otherwise bare Si(001)-2×1, band of the bend of SiH bonded to three Si (2 modes per cell) at the reacting site before the step H* + H* → H2(g) (at neighbouring atoms of two dimers in one row (Si-H and Ge-H)), 2.4 nm² cell by rev-vdW-DF2 -> harmonic wavenumber (intensity-weighted mean) 592 cm-1
palladium segregated at the Mo(001)∥TiN(001) coincidence interface, one solute atom per 0.79 nm², matched at 8:9 surface cells, rotated by 45°, TiN strained by -0.7% and -0.7% by RPBE (remark: the same calculation in r2SCAN missed its lab check; an idealized interface, with no sites tried inside the TiN) -> Rice-Wang change in the work of separation per solute atom (negative if embrittling) (solute on the Mo fracture surface) 0.46 eV
silanol-terminated SiO2 (α-cristobalite, (101) face) with 4.9 single ≡Si–OH sites per nm², N atom (in C12H34N4Zr; bonded to 2 C and Zr; one of 2 alike) of reacted Zr(NEtMe)4 (turned into C12H34N4Zr (with H2 from the slab, on O)), coverage 0.61 per nm² by PBEsol ΔSCF on r²SCAN+rVV10 geometries (remark: not checked against measurements; other products may be lower) -> core-level N 1s binding-energy shift (relative to N bonded to 2 C and Zr in gaseous Zr(NEtMe)4) 0.97 eV
single Ne atom interacting with a perfect free-standing monolayer of 1H-MoSe2 by r²SCAN+rVV10 -> zero-point correction to the energy relative to the free gas (at the transition state for passing through) 0.053 eV
CCHCHCHCO adsorbed on Rh(211) by rev-vdW-DF2 -> shortest bond from adsorbate C to surface Rh 1.97 Å, shortest bond from adsorbate O to surface Rh 2.06 Å, longest C-C bond length within the adsorbate 1.49 Å, longest C-H bond length within the adsorbate 1.10 Å, C-O bond length within the adsorbate 1.29 Å
gallium nitride, pair made of the N vacancy and a substitutional Si impurity at the Ga site, net spin 1 μB at charge +3 and 0 μB at charge +2, in a metastable form at charge +3 by HSE06 + one-dimensional multiphonon theory (remark: one charge is never the lowest (negative U); the pair isn't bound at some charges; from an extrapolated curve; other routes probably dominate; such values missed their lab check badly, and real capture can be far faster) -> direct multiphonon capture cross-section at 300 K (electron capture at charge +3) 1.6e-24 cm², direct multiphonon capture cross-section at 450 K (electron capture at charge +3) 1.3e-22 cm², direct multiphonon capture coefficient at 300 K (electron capture at charge +3) 4.2e-17 cm³/s
In-Ga-Zn oxide (amorphous, 1:3:2 metal atomic ratio), defect-free by LAK ΔSCF on r²SCAN geometries (remark: such values missed their lab check; a learned potential made the glass) -> change in the mean binding-energy difference O 1s less Ga 2p (relative to crystalline β-Ga2O3, mean over 6 quenched samples) -0.17 eV, change in the mean binding-energy difference O 1s less Ga 2p (relative to crystalline β-Ga2O3, lowest of 6 quenched samples) -0.27 eV, change in the mean binding-energy difference O 1s less Ga 2p (relative to crystalline β-Ga2O3, highest of 6 quenched samples) -0.06 eV, scatter (1σ) of the change in the mean binding-energy difference O 1s less Ga 2p (over 6 quenched samples) 0.08 eV, change in the mean binding-energy difference O 1s less In 3d (relative to crystalline In2O3, mean over 6 quenched samples) 0.24 eV, change in the mean binding-energy difference O 1s less In 3d (relative to crystalline In2O3, lowest of 6 quenched samples) 0.04 eV
beta-Si3N4 (P63/m), Bi on Si's site by G0W0 from r²SCAN + r²SCAN relaxation energies (remark: spin-orbit coupling matters here, and is left out; an unsure finite-size correction; the host's gap may be too narrow; not converged with the cell's size; not checked against measurements) -> transition level above valence band (-2/-3) 5.51 eV
w-Al0.954Sc0.046N with a 180° domain wall on (10-10), the zigzag inversion boundary IDB*, one random arrangement of 216 sites by r²SCAN+rVV10 -> lattice constant a (of a single domain) 3.124 Å, lattice constant c (of a single domain) 4.984 Å
In-Ga-Zn oxide (amorphous, 1:1:2 metal atomic ratio), O atom (neighbours Zn at 1.92 Å (which has 4 O), Zn at 1.96 Å (3 O), In at 2.17 Å (5 O), In at 2.29 Å (6 O); 3.41 Å from the defect) at an O vacancy holding one H (charge -1; as H on metal; the missing O was bonded to 1 In, 1 Ga and 2 Zn; nearest metals Zn at 1.9 Å, Zn at 1.9 Å, In at 2.5 Å, Ga at 2.9 Å and In at 3.4 Å) by DFT (r2SCAN) (remark: such values missed their lab check; a learned potential made the glass; it may ionize in a larger cell; metals trap two of the electrons, and in HSE06 such forms are almost never as stable as charge +1; includes a lasting rearrangement of the glass) -> quadrupole coupling C_Q of ¹⁷O 2.18 MHz, field-gradient asymmetry η 0.27
the aqueous cleavage of the Y-O bond of YF2(H2O)-OY(OH)2(H2O) (a cluster model of Y2O3) by HF2⁻, 3 further explicit waters, etchant at 1 mol/L, an alternative to the lowest path found, a path on which the metal first binds the new group by LC-ωPBE-D3(BJ)/SMD//B3LYP-D4 (remark: this method missed its lab check; the metal has fewer neighbors than in many solids, so may react far more easily than its film; the metal may hold too few waters; ωB97M-V's barriers on metals are below measured ones; forms with a further bridge, which can be much lower, were left out) -> Gibbs energy barrier at 25 °C (largest rise from the reactants or any minimum reached first) 42.4 kJ/mol
amorphous HfO2 film with TiN(001) top and bottom electrodes and 5.2 × 10¹⁴ cm⁻² of extra oxygen, added C atom (bonded to 1 N at 1.32 Å and 3 Ti at 1.99 to 2.34 Å; in the electrode's outer plane) at interstitial C (in the electrode's outer plane) in a stack by DFT (r2SCAN) (remark: one small model of the interface; the stack has a lower, rebuilt form; includes a wider rearrangement of the stack; atoms move off their sites) -> Bader charge of C (ground state) -0.45 e
In-Ga-Zn oxide (amorphous, 2:2:1 metal atomic ratio), In atom (bonded to 4 O; 2.84 Å from the defect) at interstitial H (charge +1; as a hydroxyl; nearest metals Ga at 2.5 Å, Zn at 2.6 Å, In at 2.8 Å, In at 2.8 Å and In at 3.0 Å) by DFT (r2SCAN) (remark: such values missed their lab check, which had only other elements; a learned potential made the glass) -> quadrupole coupling C_Q of ¹¹⁵In 221 MHz, field-gradient asymmetry η 0.42
the reaction Al(CH3CH(CH2)CH3)3* + RhCl3* → Al(CH3CH(CH2)CH3)3Cl* + RhCl2* on Al/Rh-terminated RhAl(110) by r²SCAN+rVV10//rev-vdW-DF2 (remark: this method puts whole depositions too far uphill) -> reaction energy (each species adsorbed separately) -0.45 eV
dissociative electron ionisation of an isolated CH2Cl2 molecule giving neutral CH2Cl, Cl⁺ and 2 outgoing electrons by PBE0-D3(BJ)//ωB97X-D3(BJ) -> thermochemical threshold energy at 0 K 16.27 eV
the reaction MoF6* → MoF5* + F* on Mo(110) precovered with 5.3 CH3 per nm², 1.12 nm² cell by r²SCAN+rVV10//rev-vdW-DF2 (remark: the same calculation in rev-vdW-DF2 missed its lab check on clean surfaces' barriers; the barrier may be too high, as the path starts above the reactants' lowest state; it binds differently on the clean surface; the clean surface's value is doubtful) -> energy of the transition state less that on the clean surface, both relative to the gas -0.07 eV
CH3CH2CH2CH3 adsorbed on Si-terminated TiSi(210) (axes b < c < a) by detailed balance with unit sticking on rev-vdW-DF2 (remark: this method missed its lab check on binding energies) -> log10 of the desorption rate constant in s⁻¹ (200 °C) 11.1, log10 of the desorption rate constant in s⁻¹ (300 °C) 11.9, log10 of the desorption rate constant in s⁻¹ (400 °C) 12.4
tungsten, substitutional Y atom by DFT (r2SCAN) (remark: the same calculation in PBEsol missed its lab check) -> relaxation volume 6.9 Å³, slope of the formation energy with tensile biaxial strain in the (110) plane -163 meV/%, slope of the formation energy with tensile strain under uniaxial stress along [100] -64 meV/%
wurtzite GaN with 16.7% Zn and 16.7% Si on the cation sublattice, (0001) film at 0% biaxial strain, one quasi-random Ga32Zn8Si8N48 cell by r²SCAN+rVV10 -> effective coordination number of N 3.7, mean bond length of N 1.901 Å
PH3(ads) on clean Cu(111), coverage 1.14 per nm², intact by r²SCAN+rVV10 -> shortest bond from adsorbate P to surface Cu 2.22 Å, largest change in P-H bond length on adsorption -0.006 Å
3C-silicon carbide (F-43m), substitutional Cl impurity at the C site, charge +1, no free-carrier scattering, 1e20 defects/cm³ by HSE06 (partly with r²SCAN force constants) + T-matrix and Boltzmann transport (remark: the same calculation in r2SCAN missed its lab check on dopants that give free carriers; the defect's scattering is probably a little low; may not be converged in the phonon mesh; from a small supercell, whose images affect the defect strongly) -> lattice thermal conductivity at 300 K (free paths limited by boundaries to 20 nm) 29.4 W/(m K), lattice thermal conductivity at 300 K (free paths limited by boundaries to 100 nm) 62.3 W/(m K), lattice thermal conductivity at 300 K (free paths limited by boundaries to 1000 nm) 108 W/(m K)
reaction W(O)H2(g) + e⁻ → W(O)H⁺(g) + H⁻(g) + e⁻ by ωB97M-V//ωB97X-D3(BJ) (remark: not checked against measurements) -> thermochemical threshold energy at 0 K 10.52 eV
reaction Mo(OH)3(g) + e⁻ → Mo(OH)2(g) + OH⁺(g) + 2e⁻ by r²SCAN-D4//ωB97X-D3(BJ) (remark: not checked against measurements) -> thermochemical threshold energy at 0 K 17.39 eV
decomposition step of surface-bound cyclic CCCH2CH2CH(O)CHCH2CH2 to cyclic CCCH2CH2CCH(O)CH2CH2 plus adsorbed H on Ir(211) by optB88-vdW//rev-vdW-DF2 (remark: not checked against measurements) -> reaction energy (each species adsorbed separately) 0.13 eV